First-principles data

With PBEsol, we obtain for TaMo2N3 (tantalum molybdenum nitride) in R32 a K0 of 371 GPa.
With r2SCAN+D3(BJ), we obtain for MoW3Se7Te in P3m1 a K0 of 52 GPa.
With PBEsol, we obtain for intermetallic Lu4FeCd3 in P4/mmm a K0 of 75 GPa.
With PBEsol, we obtain for K2HgSnSe4 in I-42m a K0 of 22 GPa.